Computed values

C3H9Br3P2 (P21/c) | r2SCAN+rVV10 | volume per atom: 13.5 Å³/atom
Ag2CuZn (P4mm, no. 99) | r²SCAN | volume per atom: 14.9 Å³/atom